Computed values

[r²SCAN-L] MgAg3ZnGa [P21/m, no. 11]: density of electronic states g(E) within roughly 0.4 eV on either side of the Fermi level = 0.277 states/eV per atom
[PBEsol] UNi2As2 [Cmme, no. 67], Al-on-Ni substitution (5-fold site), site fraction 1/12: density of electronic states g(E) within roughly 0.4 eV on either side of the Fermi level = 1.449 states/eV per atom, spin polarization ratio near the Fermi energy = 68.25 %, cell spin magnetic moment = 13.41 Bohr magnetons, maximum site-projected spin moment = 2.197 Bohr magnetons
[TM] Ca2Ir4Ga3Sn [P-4m2, no. 115]: density of electronic states g(E) within roughly 0.4 eV on either side of the Fermi level = 0.421 states/eV per atom
[r²SCAN+SOC] La3PSe2 [Immm], neutral P vacancy, 30-atom cell: density of electronic states g(E) within roughly 0.4 eV on either side of the Fermi level = 0.522 states/eV per atom
[r²SCAN+rVV10] Zr2TiVN4 [R3m], Cr substituting for V, 1 in 4 (remark: doubtful: the cells may be in different spin or electronic states, so their differences needn't come from the stated change): density of electronic states g(E) within roughly 0.4 eV on either side of the Fermi level = 0.402 states/eV per atom
[r2SCAN] V3GaC [Cmcm, no. 63]: density of electronic states g(E) within roughly 0.4 eV on either side of the Fermi level = 0.642 states/eV per atom
[HSE12s] SrHgPb [Cmc21, no. 36], Ta-on-Sr substitution, site fraction 1/8: density of electronic states g(E) within roughly 0.4 eV on either side of the Fermi level = 0.314 states/eV per atom
[r2SCAN] Nb5Te4 [I4/m, no. 87], Ge-on-Nb substitution (12-fold site), site fraction 1/15 (remark: doubtful: the cells may differ in a second way, such as a distortion that only some of them made, so their differences needn't come from the stated change): density of electronic states g(E) within roughly 0.4 eV on either side of the Fermi level = 0.421 states/eV per atom
[r²SCAN+SOC] Nb3Ru7Ir2 [P-4m2, no. 115], neutral vacant Ir site, 48 atoms per supercell (remark: doubtful: the average over energy may be far from the value at the Fermi level itself, and can even change the other way): density of electronic states g(E) within roughly 0.4 eV on either side of the Fermi level = 0.960 states/eV per atom
[PBEsol] Ba3ScSn2O9 [P-3m1], Ti substituting for Sn, 1 in 6: density of electronic states g(E) within roughly 0.4 eV on either side of the Fermi level = 0.608 states/eV per atom, spin polarization ratio near the Fermi energy = -6.32 %, cell spin magnetic moment = 0.784 Bohr magnetons, maximum site-projected spin moment = 0.046 Bohr magnetons
[r2SCAN] Sr10Si10O [C2/m, no. 12], neutral vacant Si site (6-fold site), 42 atoms per supercell: density of electronic states g(E) within roughly 0.4 eV on either side of the Fermi level = 0.279 states/eV per atom
[r²SCAN+D3(BJ)] Nb2C (niobium hemicarbide) [P-3m1, no. 164]: density of electronic states g(E) within roughly 0.4 eV on either side of the Fermi level = 0.437 states/eV per atom
[HSE06] Ca5Mg [P-6m2], Al substituting for Mg, 1 in 4: density of electronic states g(E) within roughly 0.4 eV on either side of the Fermi level = 0.858 states/eV per atom
[HSE06] TiTaCoRuAl4 [Pmm2]: density of electronic states g(E) within roughly 0.4 eV on either side of the Fermi level = 0.446 states/eV per atom
[LDA] Nb4Al2CN [P-3m1]: density of electronic states g(E) within roughly 0.4 eV on either side of the Fermi level = 0.377 states/eV per atom
[r2SCAN] BaPd2Al3 [Cmcm, no. 63], Ag-on-Pd substitution, site fraction 1/8: density of electronic states g(E) within roughly 0.4 eV on either side of the Fermi level = 0.409 states/eV per atom
[r2SCAN] Hf2RuSi2 [P4/mbm], neutral Ru-on-Si antisite, 30-atom cell: density of electronic states g(E) within roughly 0.4 eV on either side of the Fermi level = 0.424 states/eV per atom
[r2SCAN] ZrFe10Si2 [C2/m, no. 12]: density of electronic states g(E) within roughly 0.4 eV on either side of the Fermi level = 0.535 states/eV per atom, spin polarization ratio near the Fermi energy = -17.86 %, maximum site-projected spin moment = 2.844 Bohr magnetons
[mBEEF] In3GaS4Te2 [Cm, no. 8], neutral vacant In site (site 3 of 3), 30 atoms per supercell (remark: doubtful: a missing or small moment may come from starting with too little spin, or none): density of electronic states g(E) within roughly 0.4 eV on either side of the Fermi level = 0.157 states/eV per atom
[r2SCAN] Ni5ZnP [P4/mmm, no. 123], Te-on-P substitution, site fraction 1/4: density of electronic states g(E) within roughly 0.4 eV on either side of the Fermi level = 0.862 states/eV per atom
[r2SCAN] NbW4Mo [P3m1], neutral W vacancy (next to 8 W), 36-atom cell: density of electronic states g(E) within roughly 0.4 eV on either side of the Fermi level = 0.491 states/eV per atom
[optPBE-vdW] Y2Pd4ZnSi3 [P-4m2, no. 115], neutral vacant Si site (5-fold site), 30 atoms per supercell: density of electronic states g(E) within roughly 0.4 eV on either side of the Fermi level = 0.533 states/eV per atom
[r²SCAN+SOC] La4BiTe7 [P-4m2, no. 115], neutral Bi antisite on the Te site (site 4 of 5), 24 atoms per supercell (remark: doubtful): density of electronic states g(E) within roughly 0.4 eV on either side of the Fermi level = 0.265 states/eV per atom
[r2SCAN] Ni3AgCu2Al8 [Pm, no. 6]: density of electronic states g(E) within roughly 0.4 eV on either side of the Fermi level = 0.370 states/eV per atom
[PBEsol] B2 Mo0.5W0.5: density of electronic states g(E) within roughly 0.4 eV on either side of the Fermi level = 0.538 states/eV per atom
[vdW-DF2] Mg4Au3Bi [R-3m], neutral Au vacancy (7-fold site), 32-atom cell: density of electronic states g(E) within roughly 0.4 eV on either side of the Fermi level = 0.288 states/eV per atom
[r²SCAN+rVV10] Ti6Cu5Al [P4mm, no. 99], neutral vacant Cu site (site 1 of 5), 48 atoms per supercell: density of electronic states g(E) within roughly 0.4 eV on either side of the Fermi level = 0.543 states/eV per atom
[OFR2] BaPd2Au4 [I4/mmm, no. 139], neutral Au antisite on the Ba site, 28 atoms per supercell (remark: doubtful): density of electronic states g(E) within roughly 0.4 eV on either side of the Fermi level = 0.459 states/eV per atom
[PBEsol] Mo6GaSi [Pm-3, no. 200], As-on-Si substitution, site fraction 1/4: density of electronic states g(E) within roughly 0.4 eV on either side of the Fermi level = 0.474 states/eV per atom
[PBEsol] RhCo3 [P63/mmc, no. 194], neutral H at an interstitial site, 24 atoms per supercell: density of electronic states g(E) within roughly 0.4 eV on either side of the Fermi level = 1.134 states/eV per atom, spin polarization ratio near the Fermi energy = -11.67 %, cell spin magnetic moment = 33.41 Bohr magnetons, maximum site-projected spin moment = 1.724 Bohr magnetons
[HSE06] ScS (scandium monosulphide) [P63/mmc, no. 194], In-on-Sc substitution, site fraction 1/16: density of electronic states g(E) within roughly 0.4 eV on either side of the Fermi level = 0.298 states/eV per atom
[PBEsol] ZrNb4CrC6 [P2/m, no. 10], neutral Zr antisite on the Nb site (site 2 of 2), 24 atoms per supercell (remark: not the ground state): density of electronic states g(E) within roughly 0.4 eV on either side of the Fermi level = 0.401 states/eV per atom, spin polarization ratio near the Fermi energy = 12.49 %, cell spin magnetic moment = 3.255 Bohr magnetons, maximum site-projected spin moment = 1.613 Bohr magnetons